{"compound": "ytterbium(II) bromide (YbBr2)", "space_group": "Pbcn, no. 60", "system": "La dopant on an Yb site (LaYb), 1 in 8", "method": "DFT-PBEsol", "remark": "doubtful: a missing or small moment may come from starting with too little spin, or none", "substitution energy E_sub [eV]": 1.22}
{"compound": "Ge2Ni3Pt3Si4", "space_group": "Pmm2, no. 25", "system": "Ga dopant on a Si site (GaSi) (site 3 of 4), 1 in 16", "method": "DFT-PBEsol", "substitution energy E_sub [eV]": -0.16}
{"compound": "potassium tritelluride (K2Te3)", "space_group": "Pnma, no. 62", "system": "Na dopant on a K site (NaK), 1 in 24", "method": "hybrid DFT (HSE06)", "substitution energy E_sub [eV]": 0.49}
{"compound": "BSSe", "space_group": "P-1, no. 2", "system": "Sb dopant on a Se site (SbSe), 1 in 12", "method": "rVV10", "substitution energy E_sub [eV]": 1.11}
{"compound": "Pb2S2SeSn", "space_group": "Pm, no. 6", "system": "P dopant on a S site (PS) (site 4 of 4), 1 in 8", "method": "DFT-PBEsol", "substitution energy E_sub [eV]": 1.42}
{"compound": "O7PbTi3", "space_group": "P21/m, no. 11", "system": "Ge dopant on a Pb site (GePb), 1 in 4", "method": "hybrid DFT (HSE06)", "remark": "doubtful: it includes the strain energy of another functional's geometry", "substitution energy E_sub [eV]": 0.56}
{"compound": "B3Si", "space_group": "Imma, no. 74", "system": "Co dopant on a B site (CoB) (site 4 of 4), 1 in 48", "method": "PET-OMat-S (machine-learned potential)", "substitution energy E_sub [eV]": 2.06}
{"compound": "Au4Ba2Ga3Sb", "space_group": "P-4m2, no. 115", "system": "Sn dopant on a Sb site (SnSb), 1 in 4", "method": "DFT (LDA)", "remark": "doubtful: it includes the strain energy of another functional's geometry", "substitution energy E_sub [eV]": -0.15}